Simulation summary

Calculations on FeNiTe2Tl [F222] with DFT (LDA) yield a density of states within about 0.4 eV of the Fermi level of 0.911 states/eV per atom, a spin polarisation near the Fermi level of -22.35 % and a largest spin moment on one atom of 2.236 μB.
Calculations on gamma-AlH3 (001) (8.6 Å thick film) with DFT-PBEsol yield an electron affinity of 3.6 eV.
With WC, we obtain for AuIn3Sn (010) [Cm] (3.5 Å thick film) a work function of 3.9 eV.
With PBE0@PBE, we obtain for Ca2H6Os (111) [Fm-3m] (12.4 Å thick film) a theoretical band gap of 4.5 eV.
Experimentally, HfSe2 (P-3m1) has a band gap of 1.13 eV (CdI2 type, indirect, optical absorption). With PBE0@PBE, we obtain for 1T-HfSe2 a theoretical band gap of 1.7 eV.
With DFT-r2SCAN, we obtain for a neutral Ga vacancy in NaGaSe2 [I4/mcm] (32-atom cell) a mean outward shift of the defect site's first shell of neighbours of 0.003 Å and a largest shift of a host atom of 0.156 Å.
Calculations on Fe3Sn (0001) [P63/mmc] (6.4 Å thick film) with PET-OMat-S (machine-learned potential) yield a surface energy of 1.5 J/m2.
With PBE+D3(BJ), we obtain for C at the N position (CN) (site 1 of 2) in beta-N4Si3 (site fraction 1/16) a net spin moment of the cell of 1 μB and a largest spin moment on one atom of 0.383 μB.
With PBE+D3(BJ), we obtain for Sn substituting for Bi (next to 6 Se) in laitakarite (Bi4Se3) [R-3m] (1 in 16) a lattice constant a of 4.233 Å, a lattice constant c of 40.05 Å, a mean distance from the doped site to its 6 nearest neighbours of 2.984 Å and a change in volume per atom of -0.500 %.
With PET-OMAD-S (machine-learned potential), we obtain for vacancy-ordered double perovskite Cl6Cs2Sn (111) (6.0 Å thick film) a surface energy of 0.1 J/m2.
With AM05, we obtain for ilmenite CdO3Sn (11-20) (8.2 Å thick film) (remark: doubtful: it includes the strain energy of another functional's geometry) a surface energy of 1.1 J/m2.
With DFT-PBEsol, we obtain for ordered Sn0.0625Si0.3125Ge0.625 [Imm2] (remark: doubtful: it includes the strain energy of another functional's geometry) an energy of mixing from Sn3Ge5 and Si3Ge5 in the Amm2 structure of 19.92 meV/atom.